tetragonal CoAgAl2 intermetallic (I-4m2), (100) slab, 11.0 Å film; v2-sregTM; density of states within about 0.2 eV of the Fermi level 0.375 states/eV per atom
CaAu4Cd2 (I4/mmm), (100) surface, 3.5 Å film; HSE12 (remark: doubtful); density of states within about 0.2 eV of the Fermi level 0.389 states/eV per atom
Sc2PtPd intermetallic, (110) film, about 9 Å thick; HSE06 hybrid DFT (remark: doubtful); density of states within about 0.2 eV of the Fermi level 0.451 states/eV per atom
Mn2AsSb (P-6m2), (11-20) surface, 7.5 Å film; HSE06 hybrid DFT; density of states within about 0.2 eV of the Fermi level 0.248 states/eV per atom; spin polarisation near the Fermi level 98.77 %; largest spin moment on one atom 4.254 μB
monoclinic NbW4S5Se5 (Cm), sheet, 2 layers; TM (remark: doubtful: the average over energy may be far from the value at the Fermi level itself, and can even change the other way); density of states within about 0.2 eV of the Fermi level 0.293 states/eV per atom
tetragonal Zr4NiZn3 intermetallic (P4/mmm), (110) slab, 4.6 Å film; HISS; density of states within about 0.2 eV of the Fermi level 0.600 states/eV per atom
CuClI (C2/m); r2SCAN+rVV10; density of states within about 0.2 eV of the Fermi level 0.479 states/eV per atom
MoSi2-type Au2Al (I4/mmm); DFT-LDA; density of states within about 0.2 eV of the Fermi level 0.238 states/eV per atom; mean Fermi velocity 11.57 10⁵ m/s
tetragonal ScTi4Ir5 intermetallic (P4/mmm), (110) slab, 6.2 Å film; r2SCAN meta-GGA; density of states within about 0.2 eV of the Fermi level 0.644 states/eV per atom
orthorhombic calcium nickel phosphide (CaNi2P4) (Fddd), (010) slab, 4.6 Å film; optPBE-vdW (remark: doubtful); density of states within about 0.2 eV of the Fermi level 0.472 states/eV per atom
hexagonal zirconium platinum silicide (ZrPtSi) (P63mc), (10-10) slab, 10.9 Å film; HSE12s (remark: doubtful: the cells may differ in a second way, such as a distortion that only some of them made, so their differences needn't come from the stated change); density of states within about 0.2 eV of the Fermi level 0.569 states/eV per atom
cubic platinum bismuth sulfide (PtBiS) (P213), (001) slab, 9.4 Å film; DFT-LDA; density of states within about 0.2 eV of the Fermi level 0.385 states/eV per atom
tetragonal hafnium ruthenium silicide (Hf2RuSi2) (P4/mbm); r2SCAN+SOC; density of states within about 0.2 eV of the Fermi level 0.309 states/eV per atom
Ru2CoNi (P-6m2), (11-20) surface, 5.2 Å film; DFT (PBEsol); density of states within about 0.2 eV of the Fermi level 1.560 states/eV per atom; spin polarisation near the Fermi level -7.65 %; largest spin moment on one atom 1.581 μB
Sr4ZnIn3 (P4/mmm), (110) surface, 11.1 Å film; SOGGA (remark: doubtful); density of states within about 0.2 eV of the Fermi level 0.610 states/eV per atom
SrCuGa2Al (I-4m2), (100) surface, 6.3 Å film; r2SCAN+SOC (remark: doubtful); density of states within about 0.2 eV of the Fermi level 0.447 states/eV per atom
Ta5Mo2 (I4/mmm); OFR2; density of states within about 0.2 eV of the Fermi level 1.028 states/eV per atom
tetragonal Fe2CoNi4 intermetallic (I4/mmm); BEEF-vdW; density of states within about 0.2 eV of the Fermi level 1.231 states/eV per atom; spin polarisation near the Fermi level -73.11 %; largest spin moment on one atom 2.615 μB
hexagonal Ti4C2SbP (P-6m2), (11-20) slab, 6.3 Å film; r2SCAN meta-GGA; density of states within about 0.2 eV of the Fermi level 0.540 states/eV per atom
Pt2Ni3Al5 (P4/mmm), (110) surface, 8.3 Å film; BLYP; density of states within about 0.2 eV of the Fermi level 0.444 states/eV per atom
monoclinic RuCu5 intermetallic (C2/m), (100) slab, 7.7 Å film; HSE06 hybrid DFT; density of states within about 0.2 eV of the Fermi level 0.337 states/eV per atom
tetragonal WMo9 intermetallic (P4/mmm), (110) slab, 4.4 Å film; HSE06 hybrid DFT (remark: doubtful); density of states within about 0.2 eV of the Fermi level 0.700 states/eV per atom
tetragonal CrP (chromium monophosphide) (I41md), (100) slab, 10.5 Å film; DFT-LDA; density of states within about 0.2 eV of the Fermi level 0.886 states/eV per atom; spin polarisation near the Fermi level 11.98 %; largest spin moment on one atom 2.930 μB
tetragonal hafnium zirconium niobium nitride (HfZr2NbN4) (P4/mmm), (110) slab, 9.0 Å film; DFT (PBEsol); density of states within about 0.2 eV of the Fermi level 0.347 states/eV per atom